Q: What does r2SCAN+rVV10+SOC give for ZnHg4Se2Te3 (space group I-4m2)?
A: The E_form is -0.27 eV/atom.

Task: estimate the PET-MAD-S 1.6 (machine-learned potential) result for Sc2AlF9 (space group P-3m1) (-0.8% biaxial strain in the (0001) plane).
Answer: average volume per atom 14.6 Å3/atom

Task: estimate the SevenNet-0 (machine-learned potential) result for WFe3Si2 (space group P4/mmm, no. 123) ([100] axis strained by +1.5%, remaining dimensions unchanged).
Answer: strain energy Es 2.621 meV atom⁻¹ and axial stress under uniaxial loading (tensile positive) 4.785 GPa

Task: estimate the r2SCAN+D3(BJ)-ATM result for Cs4CuAg3Po4 (space group I-42m, no. 121).
Answer: E_form -0.56 eV/atom

Q: What does PET-OMat-S (machine-learned potential) give for ScZrRuFe (space group F-43m, no. 216)?
A: The softest optical mode frequency at q = 0 (negative if unstable) is 178.3 cm-1.

Task: estimate the PET-OMAD-S+D3(BJ) (machine-learned potential) result for ordered KCuSe0.25S0.75 (space group Imm2, no. 44) (under biaxial strain of +2.4% in the (010) plane).
Answer: softest optical mode frequency at q = 0 (negative if unstable) 67.58 cm-1

Q: What does r²SCAN give for La2AgGa3 (space group P3m1) (at 1.5 GPa)?
A: The softest optical mode frequency at q = 0 (negative if unstable) is 88.75 cm-1.

Task: estimate the HSE06 result for MnCoTe (space group F-43m).
Answer: average volume per atom 17.1 Å3/atom

Q: What does LDA give for L12 TiCo3 (space group Pm-3m, no. 221) ((111) biaxial strain, ε∥ = -3.6%, ε⊥ = 0)?
A: The magnetization M is 0.00 Bohr magnetons per atom.

Q: What does HSE06 give for Cd2Zn3S3Te2 (space group R3m)?
A: The electron band mass is 0.15 m_e.

Q: What does LDA give for SrNiAuCd (space group R3m, no. 160)?
A: The average volume per atom is 21.8 Å3/atom.

Task: estimate the PET-OMAD-S (machine-learned potential) result for Au3TaTe4 (space group P-43m, no. 215) (remark: without LO-TO splitting).
Answer: highest optical phonon frequency at Γ 189 cm-1

Q: What does GGA-PBEsol give for ordered Ge1.5Sn0.5O3 (space group R-3, no. 148)?
A: The D_calc is 5.920 g/cc, the mean nearest-neighbour distance is 1.977 Å, the length of lattice vector a is 5.425 Å, the c is 14.28 Å and the mean distance d_avg of the 6 nearest atoms from the Ge site is 2.189 Å.

As measured, SnSe (orthorhombic distorted rock salt) at ambient pressure has a band gap of 0.9 eV (300 K, indirect).
Q: What does rVV10 give for SnSe (space group Fmm2) (at 2 GPa)?
A: The calculated band gap is 0.00 eV.

Q: What does r²SCAN give for MnFe2Si (space group Fm-3m) (-1.6% biaxial strain in the (110) plane)?
A: The softest optical mode frequency at q = 0 (negative if unstable) is 274.2 cm-1.

Q: What does HSE06 give for ordered Ca2Pd2Mg0.5Zn0.5 (space group C2/m, no. 12)?
A: The calculated band gap is 0.00 eV.